First-principles data

Formula; System; Method; Remark; Result
the reaction Ru(acac)2(CO)2* → Ru(acac)2(CO)* + CO* on Ru(0001) precovered with 4.4 C2H5 per nm²; 1.59 nm² cell, acac: acetylacetonate; harmonic transition-state theory on rev-vdW-DF2; "this method missed its lab check on clean surfaces' barriers; the layer rearranges into a higher form than its reference, and a lower one may exist; the search may have missed a lower arrangement of the layer; any barrier to entering the layer is left out; may be too fast, as any rise to the separated fragments isn't counted"; log10 of the reaction probability per collision from the gas (300 °C, if the layer doesn't block it) -0.8
β-Si3N4; Hf_Si–Hf_Si, ground-state structure at each charge state q; DD-r2SCAN; not checked against measurements; "transition level above valence band (0/-1) 4.71 eV; pressure coefficient of the transition level's height above the valence band (0/-1) 11 meV/GPa; pressure coefficient of the transition level's depth below the conduction band (0/-1) 3 meV/GPa"